With r2SCAN+rVV10, we obtain for Cd on Ge's site in α-GeSe [Pnma] a number of unpaired electrons in the 0 charge state of 0.0, a number of unpaired electrons in the -1 charge state of 1, a number of unpaired electrons in the -2 charge state of 0.0 and a Cd local moment for q = -1 (PAW sphere) of 0.12 μB.
Calculations on Al on Sc's site in cubic Sc2O3 [Ia-3] (on the 8a site with 6 O neighbours at a mean 2.12 Å) with r2SCAN meta-GGA yield a number of unpaired electrons in the +2 charge state of 0.0.
Calculations on Au on Ga's site in zinc-blende GaSb [F-43m] with r2SCAN+rVV10 (remark: the spin is unsure) yield a number of unpaired electrons in the -1 charge state of 1, a number of unpaired electrons in the -2 charge state of 0.0 and an Au local moment for q = -1 (PAW sphere) of 0.09 μB.
With r2SCAN+rVV10, we obtain for Mo replacing Sb in stibnite Sb$_2$S$_3$ [Pnma, orthorhombic] (on the 4c site with 5 S neighbours at a mean 2.70 Å) (remark: the spin is unsure) a number of unpaired electrons in the +3 charge state of 0.0, a number of unpaired electrons in the +2 charge state of 1, a number of unpaired electrons in the +1 charge state of 2, a number of unpaired electrons in the 0 charge state of 3, a number of unpaired electrons in the -2 charge state of 3 and a Mo local moment for q = +2 (PAW sphere) of 0.93 μB.
With r2SCAN meta-GGA, we obtain for Ru replacing Al in ordered In$_{0.5}$Al$_{0.5}$P [P$\bar{4}$m2, tetragonal] (remark: the spin is unsure) a number of unpaired electrons in the +1 charge state of 0.0, a number of unpaired electrons in the 0 charge state of 1 and a Ru local moment for q = 0 (PAW sphere) of 0.52 μB.
With r2SCAN meta-GGA, we obtain for Ru replacing Si in zircon-type ZrSiO$_4$ (remark: the spin is unsure) a number of unpaired electrons in the +3 charge state of 1, a number of unpaired electrons in the +2 charge state of 2, a number of unpaired electrons in the -2 charge state of 2, a number of unpaired electrons in the -3 charge state of 1, a number of unpaired electrons in the -4 charge state of 0.0 and a Ru local moment for q = +3 (PAW sphere) of 0.54 μB.
With r2SCAN meta-GGA, we obtain for Sn on Zn's site in MgZn3Se4 [P-43m] (an ordered alloy) a number of unpaired electrons in the +2 charge state of 0.0, a number of unpaired electrons in the +1 charge state of 1, a number of unpaired electrons in the 0 charge state of 0.0 and a Sn local moment for q = +1 (PAW sphere) of 0.17 μB.
Calculations on the Ti interstitial in ordered GeSe$_{0.25}$S$_{0.75}$ [P$\bar{1}$, triclinic] (an ordered alloy) with r2SCAN+rVV10 (remark: the spin is unsure; a lower state may be missing) yield a number of unpaired electrons in the +4 charge state of 0.0, a number of unpaired electrons in the +3 charge state of 1, a number of unpaired electrons in the +2 charge state of 0.0, a number of unpaired electrons in the 0 charge state of 0.0, a number of unpaired electrons in the -1 charge state of 1 and a number of unpaired electrons in the -2 charge state of 2.
With r2SCAN meta-GGA, we obtain for Pt replacing Ta in orthorhombic SrBi$_2$Ta$_2$O$_9$ [Cmc2$_1$, orthorhombic] (remark: the spin is unsure) a number of unpaired electrons in the +5 charge state of 0.0, a number of unpaired electrons in the +4 charge state of 3, a number of unpaired electrons in the +1 charge state of 2, a number of unpaired electrons in the 0 charge state of 1, a number of unpaired electrons in the -1 charge state of 0.0 and a Pt local moment for q = +4 (PAW sphere) of 0.81 μB.
Calculations on Rh replacing Ga in ordered Ga$_{0.75}$Al$_{0.25}$P [P$\bar{4}$3m, cubic] (an ordered alloy) with r2SCAN meta-GGA (remark: the spin is unsure; a lower state may be missing) yield a number of unpaired electrons in the +1 charge state of 1 and a Rh local moment for q = +1 (PAW sphere) of 0.37 μB.
With r2SCAN meta-GGA, we obtain for Na replacing Mg in ordered Mg$_{0.5}$Zn$_{0.5}$O [Pmc2$_1$, orthorhombic] (an ordered alloy) a number of unpaired electrons in the 0 charge state of 1 and a number of unpaired electrons in the -1 charge state of 0.0.
Calculations on Fe replacing Al in ordered Ga$_{0.5}$Al$_{0.5}$Sb [P$\bar{4}$m2, tetragonal] (an ordered alloy) with r2SCAN+rVV10 yield a number of unpaired electrons in the 0 charge state of 5, a number of unpaired electrons in the -1 charge state of 4, a Fe local moment for q = 0 (PAW sphere) of 3.47 μB and a Fe local moment for q = -1 (PAW sphere) of 3.22 μB.